Computed values

At the DFT-PBEsol level, ScAuGe(100) (space group P4/nmm, #129) (thickness t = 11.9 Å) (remark: doubtful: it includes the strain energy of another functional's geometry) shows a γ_surf of 0.97 J m⁻².